Computed values

rhombohedral Sr2MgN6C6O6 in R-3, No. 148 by MACE-MPA-0 (machine-learned potential) (remark: without LO-TO splitting) -> ω_max(Γ) 1475 cm⁻¹
TiGeO4 in I41/a by DFT (r2SCAN) -> mean high-frequency relative permittivity 5.913, n_avg (long-wavelength limit, mean over directions) 2.432, extraordinary minus ordinary refractive index -0.115
tetragonal ordered Sr0.5Ca1.5Zn in P4/mmm, No. 123 by DFT (PBEsol) -> formation energy per atom -0.13 eV per atom
monoclinic In2GaAlP4 in Cm, No. 8, -3.6% biaxial strain parallel to (100), zero out-of-plane strain by PET-OMat-S (machine-learned potential) -> strain energy Es 34.12 meV/atom, average in-plane stress (tensile positive) -6.906 GPa
monoclinic NbNi in P21/m, No. 11 by hybrid DFT (HSE06) -> minimum optical phonon frequency ω_min at the Γ point (imaginary modes negative) 85.61 cm⁻¹
cubic Ra2ZrSnO6 in Fm-3m, No. 225, (001) biaxial strain, ε = +1% by DFT (PBEsol) -> static dielectric constant ε0 25.9
trigonal Au2In3 in P-3m1, No. 164, cell parameters taken from Ir2In3 by DFT (r2SCAN) -> density of states within about 0.2 eV of the Fermi energy 0.324 states/eV per atom, intraband plasma frequency ωp (isotropic average) 7.105 eV, unscreened plasma energy in the basal plane 7.147 eV, ωp ∥ c 7.020 eV, direction-averaged ρλ 11.08 10⁻¹⁶ Ω m², product of resistivity and electron mean free path in the ab plane 11.46 10⁻¹⁶ Ω m²
tetragonal AlBP2 in P-4m2, No. 115, -0.5% [110] uniaxial strain by r2SCAN+D3(BJ) -> atomic volume 15.6 Å^3/atom
Nb6PtGa in Pm-3 by PET-OMat-S (machine-learned potential) -> formation energy per atom -0.30 eV per atom
trigonal RbScS2O8 in P-3m1, No. 164 by DFT (r2SCAN) -> static dielectric constant ε0 7.1
trigonal Rh3Zn2Sb in P-3m1, No. 164, +3% [11-20] uniaxial strain by BEEF-vdW -> atomic volume 15.3 Å^3/atom
cubic V3Fe in Pm-3n, No. 223 by DFT (PBEsol) -> mass density 7.169 g/cm3, nearest-neighbor distance averaged over all atoms 2.362 Å, unit-cell edge length a 4.589 Å, average of the 12 shortest interatomic distances from the Fe site 2.566 Å
orthorhombic HRhS2 in Pmn21, No. 31, (010) biaxial strain, ε = +1% by HSE06+D3 -> unit-cell edge length a 3.560 Å, b 7.716 Å, unit-cell edge length c 4.635 Å, mass density 4.383 g/cm3, nearest-neighbor distance averaged over all atoms 1.850 Å, minimum first-shell distance around Rh 2.358 Å
monoclinic Lu6In3PN2 in C2/m, No. 12 by DFT (r2SCAN) -> minimum optical phonon frequency ω_min at the Γ point (imaginary modes negative) 59.38 cm⁻¹
Ti2Pt2GeSi in R3m by DFT (r2SCAN) -> atomic volume 17.2 Å^3/atom
MgHg5Se4Te2 in P3m1, -1% biaxial strain in the (0001) plane by DFT (PBEsol) -> minimum optical phonon frequency ω_min at the Γ point (imaginary modes negative) 14.27 cm⁻¹